Simulation summary

According to r2SCAN on HSE06 geometries, the Sr-vacancy pair (Sr_Hf–V_O) in baddeleyite-type HfO2 (charge -1, spin 1/2, on the O site with 3 Hf at a mean 2.08 Å, about C1 symmetry, nucleus: Hf with 7 O at 2.03 to 2.25 Å, 3.52 Å from the atom with the most spin) (remark: hardly checked against measurements for such a metal; the orbital term is left out, and may be large; the isotropic part lacks core polarization) has a Hf-177 isotropic HFCC of 15.8 MHz and a ¹⁷⁷Hf anisotropic hyperfine parameter b (A∥ = a + 2b) of 0.66 MHz.